Simulation summary

| Crystal | Space group | Method | Result |
|---|---|---|---|
| B2 HgCa | - | the bands' velocities (r2SCAN, with PBEsol's spin-orbit correction) | plasma energy ħω_p (r2SCAN) 5.80 eV |
| Dy3SnC | Pm-3m | DFT (r2SCAN) | plasma energy ħω_p (r2SCAN) 3.28 eV; electrical resistivity of a square nanowire 8 nm wide at room temperature (r2SCAN) 67.6 micro-ohm cm; phonon contribution to the electrical resistivity at 77 K (Ziman formula) 6.16 micro-ohm cm; r2SCAN Drude scattering time τ at room temperature 13.4 fs; r2SCAN phonon-limited TCR at room temperature 0.370 % per K; r2SCAN electrical resistivity anisotropy ratio (max/min) 1.00 |
| HfZr2Si2 | P4/mbm | the bands' velocities (r2SCAN, with PBEsol's spin-orbit correction) | plasma energy ħω_p (r2SCAN) 3.31 eV |
| scandium selenide (Sc5Se8) | C2/m | DFT (r2SCAN) | plasma energy ħω_p (r2SCAN) 1.99 eV; electrical resistivity of a square nanowire 8 nm wide at room temperature (r2SCAN) 99.2 micro-ohm cm; ρph(77 K) from Ziman's formula with r2SCAN 11.18 micro-ohm cm; r2SCAN Drude scattering time τ at room temperature 17.2 fs; r2SCAN phonon-limited TCR at room temperature 0.365 % per K; electrical resistivity anisotropy ratio (max/min) 1.79 |
| lanthanum cobalt silicide (LaCoSi3) | I4mm | DFT (r2SCAN) | plasma energy ħω_p (r2SCAN) 3.84 eV; electrical resistivity of a square nanowire 8 nm wide at room temperature (r2SCAN) 44.0 micro-ohm cm; phonon contribution to the electrical resistivity at 77 K (Ziman formula) 2.77 micro-ohm cm; r2SCAN Drude scattering time τ at room temperature 12.0 fs; r2SCAN phonon-limited TCR at room temperature 0.398 % per K; r2SCAN electrical resistivity anisotropy ratio (max/min) 1.22 |
| Sc-Ni-Sn compound ScNi4Sn | F-43m | DFT (r2SCAN) | plasma energy ħω_p (r2SCAN) 2.97 eV; electrical resistivity of a square nanowire 8 nm wide at room temperature (r2SCAN) 64.4 micro-ohm cm; ρph(77 K) from Ziman's formula with r2SCAN 8.99 micro-ohm cm; r2SCAN Drude scattering time τ at room temperature 10.8 fs; temperature coefficient of resistivity (TCR) due to electron-phonon scattering at room temperature 0.359 % per K; r2SCAN electrical resistivity anisotropy ratio (max/min) 1.00 |
| CaCuAl4 | Cmcm | DFT (r2SCAN) | plasma energy ħω_p (r2SCAN) 4.76 eV; electrical resistivity of a square nanowire 8 nm wide at room temperature (r2SCAN) 25.0 micro-ohm cm; ρph(77 K) from Ziman's formula with r2SCAN 1.96 micro-ohm cm; r2SCAN Drude scattering time τ at room temperature 14.1 fs; r2SCAN phonon-limited TCR at room temperature 0.378 % per K; r2SCAN electrical resistivity anisotropy ratio (max/min) 2.50 |
| platinum germanide (Pt5Ge2) | C2/c | DFT (r2SCAN) | plasma energy ħω_p (r2SCAN) 3.36 eV; electrical resistivity of a square nanowire 8 nm wide at room temperature (r2SCAN) 44.9 micro-ohm cm; ρph(77 K) from Ziman's formula with r2SCAN 8.41 micro-ohm cm; r2SCAN Drude scattering time τ at room temperature 10.1 fs; r2SCAN phonon-limited TCR at room temperature 0.349 % per K; r2SCAN electrical resistivity anisotropy ratio (max/min) 1.80 |